We ran a learned potential, harmonic, on a structure that the potential relaxed and DFT didn't on ScRu3B2 (P6/mmm) (element: Sc) and found that its lowest optical phonon at Γ (negative if imaginary) by a learned potential is -64 cm⁻¹, its highest phonon at Γ without the LO shift by a learned potential is 675 cm⁻¹, its lowest phonon among the waves that double the cell (negative if imaginary) by a learned potential is -18 cm⁻¹, its most imaginary phonon (negative, or 0 if there is none) by a learned potential is -64 cm⁻¹ and its top of the phonon spectrum by a learned potential is 747 cm⁻¹.
We ran r2SCAN on a (331)-oriented spinel CdAl2O4 surface (remark: may be polar) and found that its surface energy is 1.6 J/m².
We ran optB86b-vdW on In2Te3 (P-3m1) and found that its density is 5.91 g/cm³, its energy above competing phases is 33 meV/atom and its states at Fermi level is 0.01 per eV per atom. Experiment gives In2Te3 (β, F-43m) a density of 5.73 g/cm³ (300 K).
When NaAg3Ni2O6 (R-3c) (temperature: 600, bands: hse06, carriers: electrons, doping: 19) is calculated with phonons at Γ and the response to a field (r2SCAN), the static permittivity, as AMSET was given it is 15.6 and the polar phonon's effective energy is 36 meV.
We ran r2SCAN on PtGa5 (I4/mcm) and found that its density is 8.78 g/cm³, its energy above competing phases is 25 meV/atom, its cohesive energy is 3.61 eV/atom and its states at Fermi level is 0.13 per eV per atom.
We ran strained cells' stresses (r2SCAN) on Cs2VSbO6 (Pnma) (temperature: 900, bands: hse06, carriers: electrons, doping: 19) and found that its longitudinal modulus, as AMSET was given it is 60 GPa.
When a (021)-oriented Rb2CdGeTe4 surface (Fddd) is calculated with r2SCAN+rVV10, the surface energy is 0.2 J/m².
We ran r2SCAN on Fe2MnSi (Fm-3m) and found that its shear modulus is 138 GPa and its Young's modulus is 344 GPa.
We ran PBEsol on BaMgBe4 (P6/mmm) and found that its net moment is 0.0 μB per atom.
When BaSrMg2Zn2P4 (P21/m) is calculated with r2SCAN+rVV10, the net moment is 0.0 μB per atom.
When Na5(IO3)4F·2H2O (I4) is calculated with r2SCAN+rVV10, the net moment is 0.0 μB per atom.
When TaO(AsO4) (C2) is calculated with r2SCAN, of the electrons alone, at long wavelengths, the birefringence is 0.071 and the refractive index is 2.028.